DFT results

Task: estimate the hybrid DFT (HSE06) result for a sulfur dopant on an oxygen site neighboring a tantalum dopant on a hafnium site in monoclinic HfO₂ (charge -1, spin 1, on the O site with 3 Hf at a mean 2.08 Å, about C1 symmetry, nucleus: O with 3 Hf at 2.12 to 2.24 Å and 1 Ta at 2.16 Å, 2.16 Å from the atom with the most spin).
Answer: a_iso(¹⁷O) 0.08 MHz, uniaxial hyperfine constant b of the oxygen-17 nucleus (A∥ = a + 2b) -2.66 MHz, nuclear quadrupole coupling constant of ¹⁷O -0.76 MHz, EFG asymmetry parameter η 0.55, atomic spin population (Voronoi partitioning) 0.080 electrons and p contribution to the site's PAW-sphere spin magnetisation 0.017 electrons

Task: estimate the hybrid DFT (HSE06) result for a platinum dopant on a hafnium site in ordered Hf₀.₅Zr₀.₅O₂ (Pc, No. 7) (polar orthorhombic phase, Hf and Zr in alternate (001) planes, charge -1, spin 1/2, about C1 symmetry, nucleus: O with 1 Hf at 2.03 Å and 2 Zr at 2.03 to 2.13 Å, 2.81 Å from the atom with the most spin).
Answer: a_iso(¹⁷O) -14.9 MHz, uniaxial hyperfine constant b of the oxygen-17 nucleus (A∥ = a + 2b) -2.80 MHz, nuclear quadrupole coupling constant of ¹⁷O 0.85 MHz, EFG asymmetry parameter η 0.76, atomic spin population (Voronoi partitioning) 0.022 electrons and PAW-sphere s spin population of the atom 0.002 electrons

Task: estimate the PBEsol on HSE06 geometries result for a hafnium dopant on an aluminum site neighboring interstitial oxygen in α-Al₂O₃ (charge 0, spin 1/2, about C1 symmetry, nucleus: O with 3 Al at 1.84 to 1.98 Å and 1 O at 1.88 Å, with the most spin) (remark: this charge is never the stable one).
Answer: a_iso(¹⁷O) -41.6 MHz, uniaxial hyperfine constant b of the oxygen-17 nucleus (A∥ = a + 2b) -81.8 MHz, nuclear quadrupole coupling constant of ¹⁷O -5.38 MHz and atomic spin population (Voronoi partitioning) 0.478 electrons

Task: estimate the r²SCAN on HSE06 geometries result for an interstitial carbon atom in monoclinic Ga₂O₃ (charge +1, spin 1/2, about C1 symmetry, nucleus: O with 1 C at 1.40 Å and 2 Ga at 1.93 to 2.10 Å, 1.4 Å from the atom with the most spin) (remark: this charge is never the stable one; in a test radical the isotropic part was over 25% off the all-electron value).
Answer: a_iso(¹⁷O) -25.5 MHz and uniaxial hyperfine constant b of the oxygen-17 nucleus (A∥ = a + 2b) -13.6 MHz